Relaxed structures from a DFT study of a P vacancy near the interface of Al2O3 on In-terminated InP(001)

They can include metastable forms and reference structures, such as a clean host or a free molecule. Learned potentials proposed many of the starting structures, and made any amorphous part.

A periodic cell (Al116H4In112O196P95, charge +2, net moment 1 μB), relaxed in HSE06:
523
Lattice="11.8136 11.8136 0 -11.8136 11.8136 0 0.3338 0.4991 31.6408" pbc="T T T"
In -5.388 5.708 0.01
In -5.386 17.525 0.012
O -3.946 10.819 0.111
O 7.872 10.82 0.104
In -11.305 11.945 0.069
In 0.512 11.944 0.077
In -2.84 3.06 0.156
In 2.74 3.321 0.23
In -0.321 6.301 0.174
In -2.839 14.876 0.153
In 2.742 15.132 0.23
In -0.325 18.121 0.17
In -5.746 11.837 0.441
In 6.069 11.833 0.435
In -2.901 9.216 0.9
In 8.913 9.218 0.897
In -8.887 9.087 0.974
In 2.932 9.084 0.978
P 4.517 4.738 1.565
P 4.517 16.55 1.567
P -1.528 4.643 1.702
P -4.397 13.578 1.707
P 7.415 13.575 1.706
P -1.526 16.459 1.698
P 1.543 1.706 1.818
P 1.362 7.411 1.846
P -4.499 7.47 1.776
P 7.318 7.471 1.776
P 1.545 13.521 1.822
P 1.36 19.226 1.845
P -1.18 10.758 1.862
P 10.635 10.759 1.859
P -7.271 10.62 2.042
P 4.547 10.619 2.042
In -5.914 15.071 3.145
In 5.898 15.068 3.145
In 0.005 3.186 3.18
In 3.062 6.066 3.215
In -2.847 12.107 3.201
In 8.966 12.104 3.2
In 0.005 15.002 3.178
In 3.059 17.879 3.215
In -2.967 6.08 3.255
In 0.043 9.1 3.313
In -2.965 17.894 3.255
In 0.042 20.914 3.312
In -5.841 8.975 3.361
In 5.975 8.973 3.361
In -8.841 12.133 3.377
In 2.974 12.131 3.377
P -1.444 1.759 4.746
P -4.431 4.625 4.741
P 1.544 4.609 4.682
P -1.451 7.569 4.717
P -4.315 10.556 4.683
P 7.5 10.553 4.682
P -7.277 13.577 4.743
P -1.444 13.576 4.746
P 4.536 13.575 4.744
P -4.43 16.44 4.741
P 1.54 16.425 4.683
P -1.453 19.384 4.718
P -7.392 7.57 4.783
P 4.425 7.569 4.783
P -10.263 10.549 4.791
P 1.551 10.549 4.791
In 0.027 0.235 6.184
In -2.931 3.183 6.217
In 3.004 3.177 6.205
In -5.872 6.109 6.219
In 0.076 6.109 6.154
In 5.945 6.111 6.221
In -2.888 9.076 6.191
In 8.921 9.072 6.194
In -5.814 12.025 6.161
In 5.997 12.019 6.159
In 0.03 12.054 6.183
In -2.928 15.002 6.221
In 2.997 14.987 6.203
In 0.069 17.921 6.158
In -8.812 9.083 6.261
In 3.005 9.085 6.258
P 1.53 1.689 7.676
P 4.473 4.638 7.702
P -1.413 4.652 7.666
P -4.382 7.609 7.67
P 1.518 7.583 7.688
P 7.429 7.608 7.68
P -7.298 10.567 7.681
P -1.423 10.555 7.674
P 4.515 10.566 7.682
P 10.386 10.553 7.676
P -4.372 13.491 7.696
P 1.523 13.506 7.68
P 7.437 13.489 7.692
P -1.42 16.473 7.675
P 4.466 16.451 7.695
P 1.514 19.396 7.69
In 0.05 3.164 9.134
In -2.888 6.134 9.118
In 0.045 9.075 9.136
In -8.8 12.03 9.135
In 3.01 12.029 9.135
In -5.846 14.98 9.149
In 0.045 14.985 9.145
In 5.944 14.966 9.139
In -2.894 17.95 9.14
In 0.028 20.875 9.138
In 3.006 6.121 9.15
In -5.848 9.076 9.154
In 5.959 9.072 9.162
In -2.886 12.021 9.157
In 8.911 12.01 9.154
In 2.994 17.921 9.151
P -4.374 4.655 10.591
P 1.514 4.654 10.628
P -1.414 7.585 10.629
P 4.496 7.564 10.646
P -4.359 10.536 10.642
P 1.524 10.547 10.615
P 7.434 10.544 10.648
P -7.324 13.501 10.627
P -1.409 13.494 10.644
P 4.465 13.511 10.633
P 10.407 13.487 10.634
P -4.369 16.47 10.627
P 1.5 16.478 10.639
P 4.5 19.377 10.621
P 1.521 22.354 10.605
P -1.427 19.409 10.651
In 8.899 14.981 12.035
In 2.966 20.826 12.029
In 3.028 3.203 12.05
In 0.069 6.136 12.11
In 5.99 6.116 12.142
In -2.889 9.045 12.094
In 2.976 9.033 12.055
In 8.891 9.049 12.11
In 0.078 12.022 12.116
In 5.958 12.045 12.085
In 11.852 11.972 12.101
In -5.807 12.058 12.083
In -2.872 15.011 12.081
In 2.976 14.995 12.078
In 0.04 17.94 12.142
In 5.982 17.912 12.105
P -7.325 10.486 13.428
P 1.573 1.701 13.542
P 4.451 10.515 13.485
P 7.432 13.567 13.55
P -1.431 4.632 13.586
P 4.489 4.602 13.604
P -4.294 7.52 13.612
P 1.527 7.584 13.632
P -1.42 10.509 13.578
P 10.338 10.535 13.607
P -4.342 13.558 13.57
P 1.503 13.563 13.594
P -1.418 16.447 13.63
P 4.469 16.45 13.567
P 1.511 19.443 13.624
P 7.481 7.562 13.653
In -0.179 2.893 14.884
In -5.83 9.081 14.901
In -8.763 11.942 14.888
In 3.022 12.026 14.92
In 5.948 9.119 14.974
In 8.832 12.042 15.022
In -2.804 12.11 14.988
In 2.985 17.903 15.03
In 2.941 5.994 15.086
In 0.018 9.039 15.089
In -5.824 14.997 15.092
In 5.894 14.954 15.052
In -0.063 20.83 15.107
In -2.931 5.963 15.158
In 0.044 15.009 15.155
In -2.856 17.881 15.167
P -4.356 10.606 16.316
P 4.567 7.509 16.447
P 1.411 10.713 16.419
P -6.968 13.049 16.364
P 4.585 19.397 16.424
P 1.372 22.576 16.385
P 7.236 10.735 16.474
P 4.624 13.26 16.461
P -1.404 13.468 16.636
P 10.311 13.462 16.632
P 1.561 16.504 16.598
P -1.316 7.357 16.682
P -4.377 16.398 16.662
P 7.337 16.384 16.653
P -1.326 19.261 16.737
In 2.929 20.919 17.42
In 2.938 9.036 17.468
In 8.799 9.104 17.545
In -2.951 9.019 17.596
In 3.037 14.737 17.666
In 6.298 6.428 17.996
In -5.557 6.46 17.987
In -8.442 13.795 18.112
In 0.211 0.472 18.152
In 0.297 12.271 18.185
In -2.956 14.812 18.159
In 8.75 14.828 18.168
In -5.387 11.907 18.283
O 1.417 7.934 18.42
O 1.468 19.768 18.355
In 6.026 12.153 18.475
In 0.466 17.975 18.464
O -4.551 8.129 18.63
O 7.272 8.112 18.603
O 1.409 2.132 18.669
In 0.052 6.422 18.675
O 1.484 13.85 18.785
O 7.751 13.226 19.143
H -2.189 4.084 19.211
O -4.004 13.204 19.15
O -7.339 15.101 19.201
O 4.41 15.125 19.163
O -9.117 10.121 19.28
O 2.697 10.114 19.307
O 8.619 10.234 19.349
O -3.225 10.264 19.327
H -2.189 15.855 19.295
O 3.37 5.994 19.679
O 3.339 17.795 19.674
Al 1.304 20.81 19.747
O 0.6 4.711 19.827
Al 1.297 9.056 19.771
O 5.633 10.267 19.815
O -6.15 10.404 19.765
O 4.293 12.489 19.755
O -7.78 12.588 19.765
Al 7.13 9.296 19.928
O 0.653 16.411 19.91
Al 4.555 4.805 20.011
Al -4.696 9.317 19.952
O -0.433 9.334 20.014
Al 4.549 16.624 20.016
O -5.771 17.61 19.982
O 6.024 17.638 19.97
O -0.385 21.194 20.02
O -0.308 11.783 20.1
O 11.486 11.839 20.068
Al 1.063 3.022 20.164
Al 1.085 14.735 20.248
Al -1.755 10.684 20.342
Al 10.081 10.673 20.339
Al 3.968 10.842 20.334
Al -7.892 10.901 20.301
O -0.124 18.765 20.611
O -0.269 6.937 20.704
Al 4.344 14.034 20.757
Al -7.45 14.075 20.841
O -0.431 2.531 20.97
Al -3.891 13.23 20.976
Al 7.922 13.238 20.965
O -0.443 14.278 21.005
Al 3.039 6.802 21.142
O 2.178 8.305 21.113
O -5.596 13.976 21.141
O 6.211 13.989 21.123
O 2.241 20.133 21.091
O 2.52 2.996 21.182
O 2.559 14.737 21.234
Al 3.029 18.6 21.154
O -2.327 12.259 21.339
O 9.495 12.283 21.333
Al 0.365 5.493 21.424
O 7.117 8.224 21.383
O -4.745 8.253 21.398
Al 0.378 17.312 21.396
Al 6.152 6.705 21.547
Al -0.876 20.158 21.502
Al -5.677 6.706 21.551
Al -0.928 8.381 21.56
O -2.344 9.545 21.582
O -7.117 15.814 21.617
O 4.709 15.817 21.597
O -2.284 21.354 21.595
O -3.32 14.868 21.699
O 8.488 14.886 21.677
Al -0.482 12.624 21.827
Al 11.336 12.666 21.814
O -8.661 10.644 21.962
O 3.135 10.63 21.979
Al -1.607 3.268 22.127
O 2.028 5.65 22.11
O 4.486 6.904 22.142
O -4.549 11.943 22.147
O 7.27 11.955 22.134
Al -1.593 15.068 22.14
Al -5.143 15.478 22.146
Al 6.64 15.484 22.133
O 2.045 17.446 22.13
O 4.48 18.703 22.142
O 4.241 12.951 22.34
O -0.966 4.897 22.426
O -7.57 12.961 22.359
O -0.951 16.702 22.403
O -10.597 12.733 22.535
Al 2.989 4.097 22.595
Al 2.109 9.248 22.637
O 1.202 12.706 22.556
Al 3.005 15.882 22.602
O -4.948 17.244 22.561
O 6.863 17.252 22.558
O -1.984 19.202 22.628
Al 2.132 21.061 22.614
O -2.019 7.421 22.68
Al -3.423 8.578 22.706
Al 8.434 8.564 22.679
O 0.287 9.071 22.697
O 0.317 20.858 22.682
Al -5.893 12.863 22.845
Al 5.915 12.867 22.82
Al -2.908 11.52 23.031
Al 8.919 11.518 23.008
Al -9.009 12.105 23.013
Al 2.814 12.115 23.004
O -1.018 11.448 23.203
O 10.818 11.455 23.18
O -0.88 2.265 23.398
O -0.885 14.087 23.437
O -5.359 14.472 23.582
O 6.453 14.473 23.569
Al -1.646 6.045 23.688
Al -1.629 17.842 23.661
O 1.549 3.733 23.762
O 2.837 8.097 23.788
O 8.506 9.98 23.849
O 1.556 15.527 23.77
O 2.849 19.914 23.78
O 4.079 4.754 23.878
O -3.321 9.983 23.869
O 4.092 16.552 23.877
Al 1.001 2.036 23.954
Al 3.774 6.567 23.997
O -4.274 7.712 24.04
O 7.569 7.705 24.02
Al -0.079 10.236 24.005
Al 0.995 13.838 23.968
Al 3.764 18.367 23.995
Al -0.075 22.035 23.966
O 8.778 12.929 24.148
O 1.753 10.331 24.234
O -3.044 12.929 24.165
O 1.77 22.161 24.204
Al -4.675 6.023 24.268
Al -4.651 17.835 24.26
O -2.964 5.207 24.461
O -9.074 13.042 24.544
O 2.742 13.032 24.545
O -2.946 17.012 24.453
O -0.152 6.366 24.602
O -5.708 12.236 24.599
O 6.107 12.235 24.585
O -0.148 18.167 24.595
Al -4.544 13.548 24.823
Al 7.275 13.543 24.801
Al 1.122 5.111 24.883
O 5.276 6.851 24.865
Al 1.125 16.911 24.875
O 5.268 18.657 24.865
Al -1.587 13.461 25.121
Al 10.227 13.461 25.106
Al 2.367 20.794 25.239
Al -3.684 8.96 25.31
Al 2.363 8.97 25.256
Al 8.137 8.961 25.288
O 0.198 1.44 25.404
O 2.558 5.961 25.391
O -0.86 9.576 25.428
O 0.198 13.232 25.417
Al 4.971 16.346 25.395
Al -6.837 16.361 25.391
O -5.097 16.569 25.415
O 6.708 16.562 25.42
O 2.56 17.763 25.383
O -0.848 21.387 25.403
O -5.49 9.574 25.603
O 6.328 9.572 25.591
O -2.401 19.408 25.749
O -2.409 7.593 25.756
Al -3.368 4.136 25.907
Al -0.493 7.777 25.889
Al -3.36 15.953 25.91
Al -0.487 19.584 25.871
O -1.657 3.335 25.961
O -1.656 15.144 25.978
Al -6.441 8.168 26.064
Al 5.377 8.172 26.065
Al -5.775 11.245 26.081
Al 6.043 11.246 26.067
Al -8.172 13.211 26.072
Al 3.642 13.201 26.072
O -7.255 14.776 26.131
O 4.554 14.766 26.136
O 7.777 14.311 26.239
O -4.039 14.32 26.256
O 3.695 20.574 26.35
O 1.205 8.323 26.383
O 3.695 8.752 26.359
O 1.211 20.138 26.364
O 0.991 4.289 26.456
O -2.132 12.29 26.504
O 9.687 12.289 26.489
O 0.994 16.097 26.456
O -7.287 11.824 26.749
O 4.531 11.816 26.745
O -3.256 9.729 26.905
O 8.563 9.73 26.887
Al -1.585 10.531 26.905
Al 10.236 10.528 26.881
Al 0.704 0.99 26.995
O 4.458 5.324 27.007
Al 0.705 12.797 27.009
O 4.455 17.131 27.008
Al 2.578 5.092 27.149
Al 2.577 16.9 27.148
Al -0.453 3.604 27.244
O -0.756 6.546 27.207
Al -2.521 6.65 27.242
O -5.276 7.451 27.244
O 6.537 7.456 27.248
O -0.748 18.36 27.2
Al -2.512 18.467 27.236
O 0.213 23.001 27.233
O 0.206 11.184 27.253
O 2.347 13.249 27.313
O -9.469 13.257 27.309
Al -0.447 15.416 27.251
O -3.205 5.055 27.444
O -4.919 12.1 27.421
O 6.897 12.096 27.413
O -3.201 16.874 27.444
Al -3.429 13.115 27.611
Al 8.387 13.11 27.597
Al 2.567 19.907 27.735
Al 2.568 8.091 27.751
Al -7.041 15.464 27.893
Al 4.77 15.458 27.897
O -0.321 2.007 28.04
O 1.896 6.433 28.111
O -0.316 13.82 28.052
O 1.898 18.249 28.102
Al 5.527 6.329 28.265
Al -4.17 8.863 28.264
Al 7.646 8.868 28.251
Al 5.525 18.138 28.261
O 3.034 3.798 28.365
O -1.024 9.433 28.429
O 3.032 15.607 28.368
O -1.02 21.25 28.413
O 4.133 7.551 28.528
Al -6.46 12.187 28.547
Al 5.356 12.178 28.54
O 4.133 19.366 28.514
Al 0.244 6.14 28.565
O -5.733 9.679 28.637
O 6.081 9.682 28.63
O -6.966 13.899 28.63
O 4.849 13.892 28.631
O -5.688 16.445 28.636
O 6.124 16.44 28.636
Al 0.247 17.957 28.561
O -2.993 7.479 28.666
O -2.988 19.298 28.657
O -0.169 4.438 28.823
O 1.976 9.533 28.849
Al 0.384 10.376 28.783
O -3.279 14.507 28.764
O 8.533 14.503 28.75
O -0.164 16.255 28.826
O 1.978 21.351 28.836
Al 0.387 22.195 28.765
Al -8.785 13.746 28.94
Al 3.031 13.739 28.943
Al -3.962 16.08 28.916
Al 7.849 16.073 28.915
O 9.186 12.142 29.042
O -2.629 12.141 29.053
O -8.153 11.956 29.337
O 3.663 11.95 29.335
Al -1.176 13.047 29.43
Al 10.636 13.049 29.421
Al -6.665 8.55 29.561
Al 5.155 8.554 29.562
Al -1.817 8.402 29.682
Al -1.814 20.223 29.671
O -0.353 7.116 29.82
O -3.347 9.55 29.764
O 8.469 9.554 29.751
O -0.347 18.936 29.814
O -5.741 7.079 29.938
O 6.081 7.084 29.939
O -0.043 11.721 29.91
O -0.04 23.537 29.896
Al -8.812 10.508 29.955
Al 3.005 10.506 29.962
Al -3.799 11.21 29.994
Al 8.018 11.213 29.986
O -5.394 12.038 30.031
O 6.422 12.037 30.025
O 1.705 2.157 30.142
O 1.708 13.966 30.146
Al 0.541 3.501 30.181
Al 0.546 15.312 30.182
O -3.73 4.825 30.63
O -3.728 16.645 30.63
O -0.936 2.5 30.725
O -7.672 9.368 30.697
O 4.15 9.371 30.702
O -0.933 14.316 30.73
H -7.567 14.857 30.846
H 4.252 14.855 30.849
O 1.26 4.738 31.207
O 1.265 16.55 31.209
O -1.46 8.433 31.436
O -9.715 10.837 31.419
O 2.103 10.836 31.425
O -1.461 20.252 31.427
